Simulation summary

r²SCAN predicts that the (20-21) surface of Ta3NbN4 in P-62m has a surface energy of 2.6 J/m².

r²SCAN predicts that SrLaFeMoO6 in P2_1, monoclinic has a net magnetic moment of 0.3 μB per atom.

r²SCAN gives Sr4Bi2O in I4/mmm, tetragonal a volume of 32 Å³ per atom.

r2SCAN+rVV10 gives InGa2Te3 in C2/m, monoclinic a bulk modulus of 22 GPa.

r²SCAN gives the (001) surface of Hf5ZrN4 in Pmmm a surface energy of 1.7 J/m².

r2SCAN+rVV10 gives Lu2Sc2C3 in I2_13, cubic a shear modulus of 54 GPa and a Young's modulus of 138 GPa.

r²SCAN gives CaPb3W4O16 in P-4, tetragonal a volume of 15 Å³ per atom.

r2SCANh predicts that B37N35 in Pm has a calculated band gap of 2.1 eV.

r²SCAN gives a neutral vacant nitrogen site in Na6WN4 in P6_3mc, hexagonal (N-rich) a formation energy of 2.4 eV.

HSE predicts that zinc(II) sulfide in R3m, rhombohedral has a calculated least direct gap of 3.38 eV. In the lab, ZnS (cubic, F-43m) shows a band gap of 3.67 eV (298 K).

r2SCAN+rVV10 predicts that InAlS3 in P31c has a volume of 23 Å³ per atom.

GGA-PBEsol predicts that Li3V4B10F2 in R-3m, rhombohedral has a density of 4.00 g/cm³, an energy above competing phases of 27 meV/atom and a states at Fermi level of 0.24 per eV per atom.

rev-vdW-DF2 predicts that Na2CuSb in P6_3/mmc, hexagonal has a volume of 23 Å³ per atom.

r2SCAN+rVV10 predicts that La4NiBi3S in R3m, rhombohedral has a net magnetic moment of 0.0 μB per atom.

r²SCAN gives MgGaAlSnO6 in Pna2_1, orthorhombic a volume of 11 Å³ per atom.

r2SCAN+rVV10 gives the (110) facet of GeSi7C8 in F-43m, cubic a semilocal ionisation energy of 6.20 eV and a semilocal electron affinity of 4.46 eV.

r²SCAN predicts that a neutral vacant niobium site in NbRuB in Pmma, orthorhombic has a change of the net moment by a vacancy of 0.00 μB.

r2SCAN+rVV10 gives the (010) surface of LiSn2Te3 in Immm a work function of 4.7 eV.

RPBE gives the (010) surface of Zr3Sn in Cmcm (slab: large) an adsorption energy of H by RPBE of 0.14 eV.

r²SCAN predicts that Na14Tl in P4_2/mnm, tetragonal has a volume of 36 Å³ per atom.

HSE predicts that PbMn3InAl7Te16 in P1, triclinic has a calculated band gap of 1.7 eV.

r²SCAN predicts that the (021) surface of Co2HfGe in Cmcm has a surface energy of 2.2 J/m².

HSE06+D3 predicts that Hg3(BF4)2F4 in C2/c, monoclinic has a formation energy of -2.2 eV per atom.

r²SCAN predicts that the (20-1) facet of η2-CuAl in C2/m, monoclinic has a surface energy of 1.5 J/m².